Within r2SCAN+rVV10, C14H22N2NiO4S4 (space group P-1, triclinic) is found to have an absolute value of eQV_zz/h at the nickel nucleus of 48.2 MHz and a frequency of the uppermost Ni NQR line of 24.1 MHz. the Co-Ni compound Co2Ni (space group Cmcm, orthorhombic) was studied in r²SCAN, where its absolute value of eQV_zz/h at the nickel nucleus equals 1.18 MHz and its frequency of the uppermost Ni NQR line equals 0.657 MHz. Hf2Ni9As (space group P4/mmm) was studied in r²SCAN, where its absolute value of eQV_zz/h at the arsenic nucleus equals 14.4 MHz and its frequency of the uppermost As NQR line equals 7.21 MHz. Within r²SCAN, the calcium beryllium zirconium nitride CaBeZr2N4 (space group Cmcm, orthorhombic) is found to have an absolute value of eQV_zz/h at the beryllium nucleus of 0.378 MHz, a frequency of the uppermost Be NQR line of 0.192 MHz, an electric field gradient V_zz at Zr of -2.14 ×10²¹ V/m², a η_Q(Zr) of 0.75, an absolute value of eQV_zz/h at the zirconium nucleus of 9.09 MHz and a frequency of the uppermost Zr NQR line of 2.51 MHz. TaCuO3F (space group P-1, triclinic) was studied in r2SCAN+U, where its absolute value of eQV_zz/h at the tantalum nucleus equals 1063 MHz, its frequency of the uppermost Ta NQR line equals 226 MHz, its electric field gradient V_zz at F equals 8.29 ×10²¹ V/m² and its η_Q(F) equals 0.71. Within r²SCAN, Cu4CoS4 (space group I-42m) is found to have an absolute value of eQV_zz/h at the sulfur nucleus of 6.93 MHz and a frequency of the uppermost S NQR line of 3.48 MHz. the Mn-Mo-Al compound Mn2MoAl (space group P4/mmm, tetragonal) was studied in r²SCAN, where its absolute value of eQV_zz/h at the molybdenum nucleus equals 2.03 MHz, its frequency of the uppermost Mo NQR line equals 0.609 MHz, its electric field gradient V_zz at Al equals -1.86 ×10²¹ V/m², its η_Q(Al) equals 0.00, its absolute value of eQV_zz/h at the aluminum nucleus equals 6.58 MHz and its frequency of the uppermost Al NQR line equals 1.97 MHz. Within r²SCAN, Mg2Au8Zn (space group Immm) is found to have an absolute value of eQV_zz/h at the zinc nucleus of 15.7 MHz and a frequency of the uppermost Zn NQR line of 4.70 MHz. the scandium hafnium arsenide Sc2HfAs3 (space group I4/mmm, tetragonal) was studied in r²SCAN, where its absolute value of eQV_zz/h at the hafnium nucleus equals 625 MHz and its frequency of the uppermost Hf NQR line equals 134 MHz. Within r²SCAN, the Zr-Pt-Au-Zn compound Zr3Pt2AuZn3 (space group P-62m, hexagonal) is found to have an absolute value of eQV_zz/h at the zinc nucleus of 7.70 MHz and a frequency of the uppermost Zn NQR line of 2.09 MHz. the lithium actinium iron oxide LiAc2FeO6 (space group Fm-3m, cubic) was studied in r2SCAN+U, where its absolute value of eQV_zz/h at the oxygen nucleus equals 5.31 MHz and its frequency of the uppermost O NQR line equals 1.59 MHz. NHS2O4Cl2 (space group P21/c, monoclinic) was studied in r2SCAN+rVV10, where its absolute value of eQV_zz/h at the hydrogen nucleus equals 0.205 MHz and its frequency of the uppermost H NQR line equals 0.165 MHz. the lanthanum cobalt boride La5Co2B6 (space group R-3m, rhombohedral) was studied in r²SCAN, where its absolute value of eQV_zz/h at the boron nucleus equals 0.510 MHz and its frequency of the uppermost B NQR line equals 0.255 MHz. Zr2AuIn (space group P4/mmm) was studied in r²SCAN, where its absolute value of eQV_zz/h at the indium nucleus equals 266 MHz and its frequency of the uppermost In NQR line equals 44.4 MHz. Within r2SCAN+rVV10, the potassium sodium zinc sulfide KNaZnS2 (space group C2/c, monoclinic) is found to have an absolute value of eQV_zz/h at the sodium nucleus of 1.83 MHz, a frequency of the uppermost Na NQR line of 0.956 MHz, an electric field gradient V_zz at Zn of -3.11 ×10²¹ V/m², a η_Q(Zn) of 0.13, an absolute value of eQV_zz/h at the zinc nucleus of 9.19 MHz and a frequency of the uppermost Zn NQR line of 2.75 MHz. Within r²SCAN, HgAsF6Cl (space group C2, monoclinic) is found to have an absolute value of eQV_zz/h at the chlorine nucleus of 49.6 MHz and a frequency of the uppermost Cl NQR line of 26.2 MHz.